formula; symmetry; case; theory; remark; result
bare monoclinic ZrO2(-111); -; ordered monolayer of the carboxylic acid C12H25NO2 (R-COOH → RCOO* + H*, R = 11-aminoundecyl, H* on a surface anion), 2.25 molecules per nm², 1 per cell; rev-vdW-DF2; this kind of calculation missed its lab check; monolayer thickness (top atom of the uncoated surface to top atom of the molecules, excluding H) 7.2 Å
reaction Si2H6* → SiH3SiH2* + H* on Ni-terminated δ-Ni2Si(100) (axes b < a < c) precovered with 2.9 CH2CHCH2 per nm²; -; periodic surface cell of 1.05 square nanometres; harmonic transition-state theory on rev-vdW-DF2; "this method missed its lab check on clean surfaces' barriers; the layer rearranges into a higher form than its reference, and a lower one may exist"; log10 γ (reaction probability per gas-phase collision with the surface, no blocking by the layer, 300 °C) 0.0
O-vacancy defect near the interface between SiO2 and GaN(1-100); -; 1.5 Å inside amorphous SiO2 from interface 1, site coordinated by 2 Si, Fermi level at the valence band maximum of GaN, relative to O2 molecules; HISS; "one site in one model; not checked against measurements"; formation energy for a defect charge of 0 5.48 eV
dissociation of adsorbed CH3CH2OH into adsorbed CH3CHOH and H on Ir(111) at an EtCp precoverage of 1.9 nm⁻²; -; periodic surface cell of 1.61 square nanometres; harmonic transition-state theory on optB88-vdW//rev-vdW-DF2; the same calculation in rev-vdW-DF2 missed its lab check on clean surfaces' barriers; "log10 of the forward rate constant in s⁻¹ at 200 °C 4.9; log10 of the forward rate constant in s⁻¹ at 300 °C 6.2; log10 of the forward rate constant in s⁻¹ at 400 °C 7.1; log10 kb (s⁻¹ per site, unit coverages) at 300 °C 7.4"
TiAlN2; I41/amd; Mg on Al's site, an ordered alloy; RPBE on r²SCAN geometries; not checked against measurements; Mg impurity formation energy, referenced to bulk Mg and bulk Al -0.18 eV
Pt; Fm-3m; hafnium on the platinum sublattice at the γus configuration for (111) slip by 1/6[11-2]; RPBE on r²SCAN geometries; not checked against measurements; "segregation energy at the site closest to the fault plane (negative = bound) -0.098 eV; segregation energy at the lowest-energy site near the fault (negative = bound) -0.122 eV"
the gas-phase oxidative addition IrCp(CO) + GeH4 → IrH(GeH3)Cp(CO); -; -; PW6B95-D3(BJ)//ωB97X-D3(BJ); "the same calculation in ωB97M-V missed its lab check on transition metals' reaction enthalpies; strong spin-orbit coupling is left out"; ΔH_rxn at 298 K -281.4 kJ mol⁻¹
first transition state in the aqueous cleavage of the Si-O bond of Si(OH)3-OH by water; -; "6 further explicit waters, in pure water, associative path; at this point: Si-O forms and H transfer"; B3LYP-D4/C-PCM; -; "Si–O_LG distance (LG: leaving group) 1.737 Å; imaginary frequency magnitude 411 1/cm; Si-O distance (forming bond) 1.858 Å; angle between the forming bond and the leaving-group bond 175 degrees"
β-Si3N4(0001) with 6.0 F and 6.0 NH per nm²; -; "etch step (*N)2SiF2 + CF4(g) → (*N)SiF3 + *N(CF3) (CF4 breaking the Si-N back bond; once the site has reacted with 1 HF; the site also has a dative bond to *NH2), 1.50 nm² cell"; transition-state theory on rev-vdW-DF2//r²SCAN+rVV10; r2SCAN+rVV10 missed its lab check on barriers; "log10 of the forward rate per vacant site (s⁻¹) from the gas at a reactant partial pressure of 1 Torr and 25 °C -47.9; log10 of the forward rate per vacant site (s⁻¹) from the gas at a reactant partial pressure of 1 Torr and 250 °C -26.8; log10 of the forward rate per vacant site (s⁻¹) from the gas at a reactant partial pressure of 1 Torr and 600 °C -15.3; log₁₀[k(25 °C)/s⁻¹] for reaction from the adsorbed complex -39.8; log₁₀[k(250 °C)/s⁻¹] for reaction from the adsorbed complex -18.0"
the reaction MoH2Cp2* + O* → MoH2(cyclo[CCHCHCHCH])(Cp)* + OH* on Mo(110); -; -; harmonic transition-state theory on rev-vdW-DF2; "this method missed its lab check on barriers; an adsorbate's ring lies on the surface, and has nearly left its metal"; "log10 of the site-normalized forward rate constant in s⁻¹ at unit coverages, 200 °C -2.9; log10 of the site-normalized forward rate constant in s⁻¹ at unit coverages, 300 °C -0.1; log10 of the site-normalized forward rate constant in s⁻¹ at unit coverages, 400 °C 1.9; log10 kb (s⁻¹ per site, unit coverages) at 300 °C 3.5"
HfZrO4; Pc; complex formed by O-site N and Hf-site Sc, polar orthorhombic phase, Hf and Zr in alternate (001) planes, charge +3, spin 1/2, on the O site with 2 Hf and 1 Zr at a mean 2.11 Å, about C1 symmetry, nucleus: Zr with 7 O at 2.09 to 2.31 Å, 3.06 Å from the atom with the most spin; DD-PBE0 on HSE06 geometries; -; "⁹¹Zr quadrupole coupling constant CQ -42.9 MHz; site spin magnetisation (Voronoi-cell integration) 0.010 electrons"
a-InGaZnO4 with 6.9 surface OH sites per nm²; -; "band of the bend of OH bonded to Ga and In (the higher in wavenumber of 2 such; one mode per cell) at the reacting site after the step O-H* + HfCl4 → O-HfCl3* + HCl, slab model with a cell area of 1.2 nm²"; PBEsol; "such values missed their lab check in r2SCAN+rVV10; one small patch, and a learned potential made the glass; the product may have lower forms"; harmonic wavenumber 1124 1/cm